DFT results

* AsOSSbSe [P21/c]: r²SCAN+D4 ΔEf -0.6 eV per atom
* Mo3S8 [P3m1]: r²SCAN+rVV10 ΔEf -0.8 eV per atom